Simulation summary

compound; symmetry; case; theory; remark; weakest principal phosphorus-31 hyperfine coupling [MHz]; ³¹P principal hyperfine coupling constant (intermediate in magnitude) [MHz]; strongest principal phosphorus-31 hyperfine coupling [MHz]
zinc-blende GaP; F-43m; S on P's site next to S on P's site, charge +1, spin 1/2, about C2v symmetry, nucleus: P with 4 Ga at 2.32 to 2.36 Å, 6.0 Å from the atom with the most spin, mean of 2 alike; HSE06; "this charge is never the stable one; the isotropic part lacks core polarization"; 54.9; 57.1; 64.9